We ran HISS on a (100) slab of Nb-Ni compound Nb8Ni (space group I4/mmm) (film thickness 4.8 Å) and found that its calculated energy gap is 0.00 eV.
We ran mBEEF on a (100) slab of Au-Cu-In compound AuCu2In4 (space group C2/m) (film thickness 10.7 Å) and found that its WF is 4.32 eV.
We ran HISS on a (100) slab of CdZn2O3 (cadmium zinc oxide) (space group I-4m2) (film thickness 6.6 Å) and found that its ionization potential is 6.93 eV.
We ran r2SCAN on a (110) slab of rock salt NpTe (film thickness 12.9 Å) and found that its maximum local spin moment is 4.323 Bohr magnetons.
When a (110) slab of V-W-Cr compound V4W3Cr (space group P4/mmm) (film thickness 8.5 Å) is calculated with SevenNet-l3i5 (machine-learned potential), the E_surf is 3.17 J/m2.
When In substituting for Ta in TaS2 (space group R-3m) (14.3% In) is calculated with r2SCAN+D3(BJ), the unit cell dimension a is 3.444 Å, the length of lattice vector c is 18.10 Å, the average bond length at the dopant site (6 nearest neighbors) is 2.574 Å and the lattice volume change on a per-atom basis is 4.645 %.
When Nb2W4C3N3 (space group P3m1) is calculated with MS1 (remark: doubtful: it includes the strain energy of another functional's geometry), the ΔHf is -0.26 eV per atom.
We ran PET-OMat-S (machine-learned potential) on a (001) slab of Ti-Ga compound Ti2Ga (space group Cmcm) (film thickness 9.1 Å) and found that its E_surf is 1.65 J/m2.
We ran optPBE-vdW on silicon-site gallium (Ga_{Si}) (site 4 of 7) in ordered Sn0.1Ge0.2Si0.7 (space group Imm2) (sublattice concentration 1/35) and found that its calculated largest spacing between adjacent energy levels near the Fermi level is 0.259 eV and its calculated gap between the highest occupied and lowest unoccupied levels is 0.000 eV.
We ran HISS on a (100) slab of V2AgO6 (vanadium silver oxide) (space group P-1) (film thickness 10.4 Å) (remark: doubtful) and found that its ionization potential is 8.42 eV.
We ran r2SCAN on a (100) slab of Ag-Ga compound Ag8Ga (space group I4/mmm) (film thickness 8.5 Å) and found that its E_surf is 1.05 J/m2.
When ZnMoO4 (space group C2/c) is calculated with PBEsol, the average distance from Zn to its 4 nearest neighbors is 2.037 Å.